a-Si₃N₄, reaction Si-N + H2 → Si-H + H-N of one molecule with one Si-N bond, at one Si–N–Si bridge of 113° chosen for a low-energy transition state and product, scissile bond 1.66 Å, 4 N around the attacked Si, 2 Si around the leaving N
functional: r2SCAN+rVV10
remark: a learned potential made the glass
calculated gap of the cell at Γ (before the molecule comes): 3.24 eV
calculated gap of the cell at Γ (with the molecule beside it, before it reacts): 3.19 eV

amorphous Si:H at 10 at.% H concentration (cell composition H₁₂Si₁₀₈), reaction Si-H + H2 → Si-H + H2 of one molecule with one Si-H bond, at one 1.5 Å bond picked for a low transition state, with the attacked Si bonded to 1 H and 3 Si, and the leaving H to 1 Si
functional: PBE0-D3(BJ) on r2SCAN+rVV10 geometries
remark: a learned potential made the glass; the highest of 2 saddles; a higher saddle may lie on the way
calculated gap of the cell at Γ (at the transition state): 1.93 eV

hydrogenated amorphous SiCN with 39 atomic percent hydrogen (simulated as Si₃₆N₂₂C₂₈H₅₄), reaction Si-N + H2 → Si-H + H-N of one molecule with one Si-N bond, one 1.79 Å bond picked for low TS energy and forming Si–N–Si angles of 106° and 115°, with 1 N and 3 C on the attacked Si and 3 Si on the leaving N
functional: r2SCAN+rVV10
remark: the glass is a bond-switching model; the highest of 2 saddles
calculated gap of the cell at Γ (at the transition state): 3.53 eV

a-SiO₂, reaction Si-O + HCl → Si-Cl + H-O of one molecule with one Si-O bond, attack on the Si of an SiO4 unit at one 1.63 Å bond chosen for a low saddle point, leaving O shared by 2 Si with a bridging angle of 122°
functional: PBE0-D3(BJ) on r2SCAN+rVV10 geometries
remark: a learned potential made the glass; the highest of 2 saddles
calculated gap of the cell at Γ (at the transition state): 6.94 eV

a-SiOC (9 at.% C, H-free, Si₄₂C₁₀O₆₄ supercell), reaction Si-O + HCl → Si-Cl + H-O of one molecule with one Si-O bond, one bond chosen as representative, 1.66 Å long, coordination 3 O + 1 C at the attacked Si and 2 Si at the leaving O, angle at that O 129°
functional: r2SCAN+rVV10
remark: the glass is a bond-switching model
calculated gap of the cell at Γ (before the molecule comes): 5.45 eV
calculated gap of the cell at Γ (with the molecule beside it, before it reacts): 5.48 eV
calculated gap of the cell at Γ (at the transition state): 5.01 eV
calculated gap of the cell at Γ (in the product): 5.40 eV

a-HfO₂, reaction Hf-O + HF → Hf-F + H-O of one molecule with one Hf-O bond, scission of a representative 2.01 Å bond, with 5 O around the attacked hafnium and 3 Hf around the leaving oxygen, whose other bonds lie 104° and 137° from it
functional: PBE0-D3(BJ) on r2SCAN+rVV10 geometries
remark: a learned potential made the glass
calculated gap of the cell at Γ (before the molecule comes): 6.44 eV

a-Al₂O₃, reaction Al-O + HF → Al-F + H-O of one molecule with one Al-O bond, for one 1.91 Å bond chosen as representative, with 5 O around the Al under attack and 4 Al around the leaving O, at 91°, 92° and 156° to the bond
functional: PBE0-D3(BJ) on r2SCAN+rVV10 geometries
remark: a learned potential made the glass
calculated gap of the cell at Γ (before the molecule comes): 6.40 eV

BPSG oxide with atomic ratios B/Si = 3/14 and P/Si = 2/14 (simulation cell Si₂₈B₆P₄O₇₅), reaction P-O + HF → P-F + H-O of one molecule with one P-O bond, one typical site, d(P–O) = 1.56 Å, ∠P–O–Si = 134°, attacked P coordination 4 O, leaving O coordination 1 P + 1 Si
functional: PBE0-D3(BJ) on r2SCAN+rVV10 geometries
remark: the glass is a bond-switching model; the highest of 2 saddles; the H passes by way of another atom; a higher saddle may lie on the way
calculated gap of the cell at Γ (at the transition state): 7.88 eV